Simulation summary

We ran LDA on LiH (lithium hydride) [Fm3̄m, #225] and found that its formation energy from the elements is -0.55 eV per atom. Experiment gives it a formation enthalpy of -89.3 kJ/mol, or -0.463 eV/atom (rock-salt, 298 K).